First-principles data

formula & space group & case & method & remark & result \\
\hline
tetragonal CdMnS$_{2}$ & P$\bar{4}$m2, no. 115 & - & PBEsol+SOC & not the ground state & highest spin magnetic moment among all atomic sites 4.323 μ_B; highest atom-resolved orbital moment m$_{L}$ in absolute value 0.004 μ_B \\
orthorhombic Cr$_{2}$OSBr$_{2}$ & Pmmn, no. 59 & at 0.5 GPa & r²SCAN+rVV10 & - & highest spin magnetic moment among all atomic sites 2.750 μ_B \\
tetragonal MnNaAsO$_{4}$ & I$\bar{4}$, no. 82 & - & r²SCAN+SOC & - & highest spin magnetic moment among all atomic sites 4.430 μ_B; highest atom-resolved orbital moment m$_{L}$ in absolute value 0.002 μ_B \\
EuAgTeF & P4/nmm & - & r²SCANh & - & highest spin magnetic moment among all atomic sites 6.617 μ_B \\
orthorhombic MnAuCsTe$_{2}$ & Cmme, no. 67 & spins up-up-down & LDA+U & - & highest spin magnetic moment among all atomic sites 4.493 μ_B; energy relative to the ferromagnetically initialized state -63.17 meV per Mn atom \\
triclinic Fe$_{3}$As$_{2}$O$_{8}$ & P$\bar{1}$, no. 2 & +2% biaxial strain in the (001) plane, other dimensions held & HSE06 & - & highest spin magnetic moment among all atomic sites 3.554 μ_B; mean biaxial stress (tension positive) 3.861 GPa \\
orthorhombic HoSCl & Pmmn, no. 59 & +1.5% uniaxial strain along [001] & HSE06+D3(BJ) & doubtful: the run may have ended in a false, metastable or unconverged electronic or spin state & highest spin magnetic moment among all atomic sites 3.949 μ_B \\
orthorhombic Mn$_{2}$KCl$_{7}$ & Cmmm, no. 65 & - & TM & not the ground state & highest spin magnetic moment among all atomic sites 3.688 μ_B \\
tetragonal GaRuMn$_{2}$N & P4/mmm, no. 123 & - & HSE06 & - & highest spin magnetic moment among all atomic sites 3.792 μ_B \\
triclinic C$_{14}$H$_{12}$CoN$_{2}$O$_{10}$ & P$\bar{1}$, no. 2 & at 2 GPa & rVV10 & - & highest spin magnetic moment among all atomic sites 2.587 μ_B \\
rhombohedral TiFe$_{3}$Bi$_{3}$PbO$_{12}$ & R3, no. 146 & - & HSE06 & - & highest spin magnetic moment among all atomic sites 4.148 μ_B \\
monoclinic MnBaSb$_{2}$O$_{8}$ & C2/m, no. 12 & spins parallel & PBE0-1/3 & - & highest spin magnetic moment among all atomic sites 2.993 μ_B \\
KNaMnH6 & I-4m2 & - & HSE06+SOC & - & highest spin magnetic moment among all atomic sites 3.236 μ_B; highest atom-resolved orbital moment m$_{L}$ in absolute value 0.004 μ_B \\
trigonal CrCsSO$_{6}$ & P312, no. 149 & spins parallel & HSE06 & - & highest spin magnetic moment among all atomic sites 1.216 μ_B \\
tetragonal FeCs$_{2}$F$_{5}$ & P4/mmm, no. 123 & - & HSE06 & - & highest spin magnetic moment among all atomic sites 4.322 μ_B \\
monoclinic CoCaF$_{5}$ & C2/m, no. 12 & - & HSE06 & - & highest spin magnetic moment among all atomic sites 3.303 μ_B \\